When a surface Ga atom (bonded to 5 O; 4.4 Å below the adsorbate-free surface's top heavy atom) beside reacted SiH2I2 (split into SiH2 (on O), I (on Zn) and I (on In)) on InGaZnO4 (amorphous, 6.9 surface OH per nm²) (at a coverage of 0.86/nm²) is calculated with PBEsol ΔSCF on r2SCAN+rVV10 geometries (remark: its lab check passed, but had no case like this; one small patch, and a learned potential made the glass; the surface is metastable, as it has a lower form; its calibration, in a metal, may not carry over; other products may be lower), the binding energy E_b of the gallium 2p3/2 level with respect to the vacuum level of the surface without adsorbates (calibrated to one measured line) is 1121.73 eV.